formula	symmetry	method	remark	result	observed
ytterbium(III) bromide	C2/m, monoclinic	r2SCAN+rVV10	-	occupation n_5d per Yb atom 1.9; occupation n_4f per Yb atom 13.2; barycentre of the filled part of the Yb 4f band referenced to the valence band edge E$_v$ -1.58 eV; occupation n_4p per Br atom 5.3; barycentre of the filled part of the Br 4p band referenced to the valence band edge E$_v$ -1.36 eV	-
BaCu(CO$_3$)F$_2$	P6$_3$/m, hexagonal	r2SCAN+U	-	heat of formation -2.39 eV per atom	-
Rb$_2$InRhO$_4$	P$\bar{3}$m1, trigonal	DFT (r2SCAN)	-	In quadrupolar coupling constant C$_Q$ (absolute value) 105 MHz; highest pure quadrupole resonance frequency of indium 17.4 MHz; Rh-site V$_{zz}$ -4.28 ×10²¹ V/m²; η$_Q$(Rh) 0.00	-
MgAuAl	Pnma, orthorhombic	DFT (r2SCAN)	-	elastic constant C$_{44}$ 56.3 GPa; elastic constant C$_{55}$ 23.4 GPa; elastic constant C$_{66}$ 42.9 GPa	-
MgMnGeO$_4$	Pnma, orthorhombic	r2SCAN+U	-	hole effective mass along b 12 m_e; effective mass of holes in the c direction 28 m_e	-
W$_2$MoSe$_6$	P$\bar{6}$m2, hexagonal	r2SCAN+rVV10	-	hole effective mass in the ab plane 0.91 m_e; effective mass of holes in the c direction 1.1 m_e	-
RbLiCrO4	P63	DFT (r2SCAN)	-	Pugh's ductility index (B/G) 1.99; speed of longitudinal sound waves 4.24 km s⁻¹; transverse sound velocity 2.33 km s⁻¹; average sound speed v$_{avg}$ 2.59 km s⁻¹; Debye temp. 304 K; minimum phonon thermal conductivity 0.77 W m-1 K-1	-
NiRh4Cu	P4/mmm	DFT (r2SCAN)	-	hyperbolic spectral bandwidth Δ(ħω) 0.00 eV; interband ε$_2$ averaged over 800–2500 nm 83	-
silver scandium aluminum selenide Ag2ScAlSe4	No. 31	r2SCAN+rVV10	-	m$_e$* (DOS) 2.0 m_e; CB effective density of states at 300 K 7.2e+19 cm⁻³; energy distance from the lowest conduction band to the next 0.00 eV; hole effective mass m$_h$* 1.6 m_e; m*$_{DOS}$,h 3.1 m_e; effective density of states at the valence band edge at 300 K 1.3e+20 cm⁻³	-
Ni$_7$Pt$_5$	C222, orthorhombic	DFT (r2SCAN)	-	heat of formation -0.08 eV per atom	-
Y$_3$Cu$_2$Ag$_3$	P$\bar{6}$2m, hexagonal	DFT (r2SCAN)	-	Drude plasma frequency 3.27 eV; root mean square (RMS) electron velocity on the Fermi surface 4.00 ×10⁵ m/s; bulk resistivity × electron mean free path 20.9 ×10⁻¹⁶ Ω m²; smallest intraband plasma frequency 3.07 eV; plasma frequency along the direction where it is highest 3.64 eV; ρ$_{0λ}$ along the best axis 15.9 ×10⁻¹⁶ Ω m²	-
CaAgTeBr	R$\bar{3}$m, rhombohedral	r2SCAN+rVV10	-	distance between the nearest silver and tellurium atoms 2.84 Å; distance between the nearest calcium and bromine atoms 2.94 Å	-
ordered Sr$_{0.5}$Ca$_{0.5}$Al	Amm2, orthorhombic	DFT (r2SCAN)	metallic, and in good metals electrons carry most of the heat	Pugh's ductility index (B/G) 1.70; speed of longitudinal sound waves 4.90 km s⁻¹; transverse sound velocity 2.81 km s⁻¹; average sound speed v$_{avg}$ 3.12 km s⁻¹; Debye temp. 295 K; minimum phonon thermal conductivity 0.59 W m-1 K-1	-
FrMgNiF$_6$	Imma, orthorhombic	r2SCAN+U	-	distance between the nearest nickel and fluorine atoms 1.82 Å; distance between the nearest magnesium and fluorine atoms 1.92 Å; distance between the nearest francium and fluorine atoms 3.05 Å	-
In$_{14}$BiSb	Amm2, orthorhombic	DFT (r2SCAN)	-	Fermi-level DOS projected onto In 5s orbitals (per eV per In atom) 0.097; Fermi-level DOS projected onto In 5p orbitals (per eV per In atom) 0.31; Fermi-level DOS projected onto Bi 6s orbitals (per eV per Bi atom) 0.032; Fermi-level DOS projected onto Bi 6p orbitals (per eV per Bi atom) 0.41; Fermi-level DOS projected onto Sb 5s orbitals (per eV per Sb atom) 0.043; Fermi-level DOS projected onto Sb 5p orbitals (per eV per Sb atom) 0.40	-
ThRu2B2	Fddd	DFT (r2SCAN)	-	σ$_{abs}$/V for a small spherical nanoparticle in water at λ = 400–700 nm 10 μm²/μm³; σ$_{abs}$/V for a small spherical nanoparticle in water at λ = 700–1350 nm 4.0 μm²/μm³	-
strontium oxide	P6$_3$/mmc, hexagonal	r2SCAN + spin-orbit coupling	-	r2SCAN gap with SOC 3.54 eV	SrO (Fm-3m): band gap = 6.0 eV
TlVF$_4$	P2$_1$/m, monoclinic	hybrid DFT (HSE06)	-	largest absolute integrated magnetization in any V atomic sphere 1.52 μB	-
C$_5$H$_{11}$N$_{13}$O$_7$	P$\bar{1}$, triclinic	r2SCAN+rVV10 shifted to the HSE06 gap	-	lowest photon energy with direct absorption coefficient α$_{dir}$ ≥ 1 μm⁻¹ 3.54 eV; calculated optical absorption onset relative to E$_g$ 0.01 eV; lowest photon energy with direct absorption coefficient α$_{dir}$ ≥ 10 μm⁻¹ 3.59 eV; direct contribution to the absorption coefficient at 589 nm 0.00 per μm; maximum theoretical PV efficiency for a 0.5-micrometer-thick absorber (direct absorption only) 1.0 %	-
Cs$_4$Rb$_3$AgF$_8$	C2/m, monoclinic	DFT (r2SCAN)	-	mean Cs Bader volume 34.2 Å³; mean Rb Bader volume 25.8 Å³; mean Ag Bader volume 23.7 Å³; mean F Bader volume 17.3 Å³	-
Li4CuAl3O8	R-3m	DFT (r2SCAN)	-	electron effective mass in the ab plane 2.0 m_e; electron m* (∥ c) 26 m_e	-
CeMn2Ge4O12	P4/nbm	r2SCAN+U	-	occupation n_5d per Ce atom 1.4; barycentre of the filled part of the Ce 5d band referenced to the valence band edge E$_v$ -4.63 eV; occupation n_4f per Ce atom 0.8; barycentre of the filled part of the Ce 4f band referenced to the valence band edge E$_v$ -2.89 eV; occupation n_3d per Mn atom 5.1; barycentre of the filled part of the Mn 3d band referenced to the valence band edge E$_v$ -2.50 eV	-
Cu$_2$Ge(PO$_4$)$_2$(OH)$_2$·4H$_2$O	P2$_1$/c, monoclinic	r2SCAN+U	-	Cu-site V$_{zz}$ -19.4 ×10²¹ V/m²; η$_Q$(Cu) 0.06; Cu quadrupolar coupling constant C$_Q$ (absolute value) 103 MHz; highest pure quadrupole resonance frequency of copper 51.7 MHz; Ge-site V$_{zz}$ -7.93 ×10²¹ V/m²; η$_Q$(Ge) 0.47	-
Y$_6$FeAs$_2$	Pmc2$_1$, orthorhombic	DFT (r2SCAN)	-	logarithmic volume derivative of the magnetic moment 0.92; modulus of hydrostatic compression 63.2 GPa	-